DFT results

With r²SCAN, we obtain for BiPb2Pd8 in C2/m an average distance from the Pb site to its 9 nearest neighbors of 2.809 angstrom.

Calculations on Y3Ga2PbGe in Cm with r²SCAN yield an average distance from the Pb site to its 9 nearest neighbors of 3.176 angstrom.